Within AM05, Mn4FeRu3Ni4Ga4 [P-43m] (+1.5% uniaxial strain along [111]) is found to have a DOS near E_F (about ±0.4 eV) of 0.744 states/eV per atom, a spin polarization near E_F of 47.66 % and a maximum site-projected spin moment of 3.055 Bohr magnetons.